{"compound": "copper", "space_group": "Fm-3m", "system": "foreign W atom on the (111) crystal face, 12.4 Å terraces separated by type-A steps on unreconstructed (557), with one W atom adsorbed at a terrace site for every 7.6 Å of step", "method": "DFT (PBEsol)", "W site moment, m(W) [μB]": 2.3}